Formula & Space group & Method & E − E(Fmmm) [meV atom⁻¹] & Harmonic mean of the directional hole effective masses [m_e] \\
\hline
YTaN2O & Ima2 & DFT (PBEsol) & -42.75 & 1.594 \\